Task: estimate the SevenNet-0 (machine-learned potential) result for ordered Sr0.5Ca0.5RuO3 [I-42m, tetragonal] (uniaxially strained by +2% along [100]).
Answer: mean atomic volume 12.3 Å^3/atom

Task: estimate the PBEsol result for scheelite SrWO4 (uniaxially strained by +2.4% along [001]).
Answer: mean atomic volume 14.7 Å^3/atom

Task: estimate the r²SCAN result for Cs3YBr6 [Fm-3m, cubic] (6 GPa).
Answer: computed E_gap 4.93 eV

Task: estimate the PBEsol result for β-tin-type InSb [I-4m2] (remark: doubtful).
Answer: energy difference ΔE with respect to the zincblende phase 52.48 meV/atom

Task: estimate the MACE-MPA-0 (machine-learned potential) result for ordered In0.5Ga0.5P [P3m1, trigonal].
Answer: formation energy per atom -0.29 eV per atom

Q: What does PBE give for YLuTa2O8 [P2, monoclinic]?
A: The average electron effective mass is 2.11 m₀.

Task: estimate the PET-MAD-S 1.6 (machine-learned potential) result for VPbS2 [P63/mmc] (-2% biaxial strain in the (11-20) plane).
Answer: elastic strain energy 8.322 meV/atom and average in-plane stress (σxx + σyy)/2 (tensile > 0) -3.469 GPa

Q: What does PBEsol give for MnZnO3 [R32] (+1.5% biaxial strain in the (0001) plane)?
A: The lattice parameter a is 5.074 angstrom, the c-axis lattice parameter is 13.05 angstrom, the volumetric mass density is 5.762 g/cm^3, the mean nearest-neighbour distance is 1.919 angstrom, the shortest center-to-vertex distance in the Zn coordination polyhedron is 1.989 angstrom and the longest Zn–X distance (X = first-shell neighbor) is 2.243 angstrom.

Task: estimate the PBEsol result for 9R Li (uniaxial strain ∥ [0001]: +2%, transverse dimensions constant).
Answer: lowest zone-center optical phonon frequency (negative if imaginary) 81.12 cm^-1

Q: What does r²SCAN give for ordered Ta0.5Nb0.5VO5 [Pm, monoclinic]?
A: The lowest zone-center optical phonon frequency (negative if imaginary) is 36.88 cm^-1, the average high-frequency dielectric constant is 5.063 and the polarization-averaged long-wavelength refractive index is 2.250.

Task: estimate the PW91 result for Co3RuGeSi3 [R3, rhombohedral] (remark: doubtful: it includes the strain energy of another functional's geometry).
Answer: formation energy per atom -0.42 eV per atom

Task: estimate the PBE+D3(BJ) result for monoclinic InSe (1 GPa).
Answer: computed Eg (direct) 0.962 eV
When InSe (layered) at ambient pressure is measured, the smallest direct gap is 1.42 eV (optical).

Q: What does LDA give for FeOCl [P2/c]?
A: The magnetization M is 0.00 μB/atom.

Q: What does PET-OMat-S+D3(BJ) (machine-learned potential) give for ZnSnS3 [P3m1, trigonal] (initial space group P3m1)?
A: The lowest zone-center optical phonon frequency (negative if imaginary) is 30.04 cm^-1.

Q: What does PBEsol give for Mn3Fe3Sn2 [P-6m2, hexagonal] (ε_biax = -0.5% in the (0001) plane)?
A: The DOS near EF (about ±0.2 eV) is 0.792 states/eV per atom, the spin polarization near the Fermi level is 27.02 %, the maximum local spin moment is 1.867 Bohr magnetons, the elastic strain energy is 0.682 meV/atom and the average in-plane stress (σxx + σyy)/2 (tensile > 0) is -1.543 GPa.

Q: What does PBE give for PtNiSi4 [R-3m, rhombohedral] (remark: doubtful: it includes the strain energy of another functional's geometry)?
A: The formation energy per atom is -0.36 eV per atom.